Computed values

| Compound | Symmetry | expt. | Method | Result |
|---|---|---|---|---|
| Mg₂FeH₆ | Fm3̄m, #225 | density 2.72 g/cm³ | DFT-r2SCAN | density 2.85 g/cm³; cohesive energy 2.78 eV/atom |
| MgGe₃O₆ | P312, #149 | - | DFT-r2SCAN | density 4.55 g/cm³; energy above competing phases 66 meV/atom; cohesive energy 4.97 eV/atom |
| Ba₃AuSn₃₃ | R3m, #160 | - | DFT-r2SCAN | density 5.31 g/cm³ |
| monoclinic CoGe | - | density 8.24 g/cm³ (Ni3Sn4 type, pycnometric) | DFT-PBEsol | density 8.52 g/cm³; energy above competing phases 13 meV/atom; states at Fermi level 0.55 per eV per atom |